According to PBE, a film with its surfaces parallel to the (001) planes of GaPt (around 8 angstroms thick, outermost platinum swapped out for cobalt) has a net moment of 0.18 μB/atom.
At the PET-OMat-S (machine-learned potential) level, the neutral Va_Al defect (site 1 of 2) in Al3Sc5N8 (#35) (relative to the pure elements, supercell of 32 atoms) shows a defect formation energy of 7.64 eV.
According to r²SCAN, AgZn7 (#187) has a density of states within about 0.4 eV of the Fermi level of 0.181 states/eV per atom.
At the LDA level, the Zn_In defect (site 1 of 5) in GaIn5P6 (#6) (1 in every 10 substituted) shows a substitution energy of 0.51 eV.
According to MACE-MPA-0 (machine-learned potential), NbV (Cmmm) has an energy of formation of 0.06 eV/atom.
At the HSE06@PBE level, the I_Te defect in pyrite-type MgTe2 (1 in every 16 substituted) (remark: doubtful) shows a calculated widest gap near the Fermi level of 0.943 eV.
At the PBEsol level, Hf substituting for Ti in TiCoAgAl (P4mm) (under -3.6% of biaxial strain in the (001) plane, 1 in 8) shows a lattice constant a of 2.738 Å, a lattice constant c of 7.382 Å, a mean distance from the doped site to its 13 nearest neighbours of 2.805 Å and a change in volume per atom of 0.704 %.
According to revTPSS, the B_Si defect (site 2 of 2) in GeSi5N8 (#82) (1 in every 10 substituted) (remark: doubtful: it includes the strain energy of another functional's geometry) has a substitution energy of 3.03 eV.
At the r²SCAN level, a (001)-oriented surface of stishovite (SiO2) (film thickness 9.4 Å) shows a mean distance to the nearest neighbour of 1.713 Å, a distance between the film's outermost nuclei of 8.262 Å and a shortest distance between two atoms of 1.655 Å.
At the r²SCAN level, the neutral Va_As defect in AlGaPAs (#25) (calculated in a cell of 32 atoms) shows a mean outward shift of the defect site's first shell of neighbours of -0.236 Å and a largest shift of a host atom of 0.426 Å.
According to WC, La2H5 (I41/amd) has a density of states within about 0.4 eV of the Fermi level of 0.189 states/eV per atom.
At the PBE level, the Ag_Zn defect in ZnCd3S2Se2 (#156) (1 in every 4 substituted) (remark: doubtful: it includes the strain energy of another functional's geometry) shows a substitution energy of 1.71 eV.
At the PBEsol+D3(BJ) level, BiSbSeTe2 (#12) shows an energy of formation of -0.26 eV/atom.
At the PBE level, InAl3Ga4O12 (#146) shows a mean electron mass of 0.28 m_e.
According to rVV10, GeCr2SiTe6 (#146) has an energy of formation of -0.11 eV/atom.
At the PBEsol level, the (10-10) surface of NiAs-type VP (P63/mmc) (13.6 Å film) (remark: doubtful: it includes the strain energy of another functional's geometry) shows a surface energy of 1.90 J/m2.
At the HSE06@PBE level, the Te_Se defect in a sheet of Ga2AlIn3S3Se3 (1 in every 9 substituted) shows a calculated widest gap near the Fermi level of 2.097 eV and a calculated gap between filled and empty levels of 2.097 eV.
According to PBE, ilmenite CdSnO3 (R-3) has an energy of formation of -1.42 eV/atom.
At the PBEsol level, the neutral Va_H defect in Cu4NH (#111) (biaxially strained by +1.2% in the (001) plane, supercell of 24 atoms, pure-element chemical potentials) shows a defect formation energy of 0.19 eV.
According to PBE+D3(BJ), an isolated sheet of MoWSe4 (#59) (2-layer-thick film) has an electron affinity of 3.84 eV.
According to r²SCAN, TaMo3N4 (P-6m2) has an energy of formation of -0.69 eV/atom.
At the r²SCAN level, an isolated sheet of WMoSe3Te shows a hole mass (harmonic mean over directions) of 0.530 m_e and an energy of mixing from W2Se3Te and Mo2Se3Te as such sheets of -0.028 meV/atom.
At the SevenNet-0 (machine-learned potential) level, TaVN2 (Amm2) shows an elastic Debye temperature of 505.1 K.
According to PBEsol, the neutral I_i defect in Al2La2I (#194) (relative to the pure elements, supercell of 40 atoms) (remark: doubtful) has a defect formation energy of 0.29 eV.
According to PET-OMat-S (machine-learned potential), the neutral Va_Te defect (site 2 of 2) in a sheet of As2Te3 (30-atom host supercell, Te-rich regime) has a defect formation energy of 0.60 eV.
According to GFN1-xTB (tight binding), AlGa5As6 (P31m) has a volume of 23.6 Å³/atom.
At the r²SCAN level, SnCo3Mo3GeSi2 (#6) shows a mean distance from Ge to its nearest neighbour of 2.253 Å and a mean distance from Sn to its nearest neighbour of 2.441 Å.
At the PBEsol level, the neutral Li_i defect in GeC3 (#115) (32-atom host supercell, C-rich regime) shows a defect formation energy of 3.53 eV.
According to r2SCAN+rVV10, the neutral Va_O defect in α-FeBiO3 (relative to the pure elements, supercell of 40 atoms) (remark: doubtful: it includes the strain energy of another functional's geometry) has a defect formation energy of 4.09 eV.
According to SevenNet-0+D3(BJ) (machine-learned potential), an isolated sheet of YLaO2I2 (#74) (thickness 1 layer) has a cleavage energy of 0.36 J/m2.
According to SevenNet-l3i5 (machine-learned potential), HfTiS4 (P21212) has a volume of 20.6 Å³/atom.
At the MACE-MPA-0 (machine-learned potential) level, AlGa3In2P6 (#8) shows an energy of formation of -0.38 eV/atom.